- Sn2TiS3Se3 (space group R3, rhombohedral): SevenNet-0+D3(BJ) (machine-learned potential) compression modulus 36 GPa
- FeB-type TiSi (space group Pnma), neutral Si interstitial, 32-atom cell, Ti-rich: PET-OMat-S (machine-learned potential) defect formation enthalpy ΔHf 5.22 eV